Calculated properties

According to PBEsol, the BaCO₃ (100) surface (C2/m, monoclinic) (thickness t = 13.5 Å) has an electron affinity of 1.4 eV.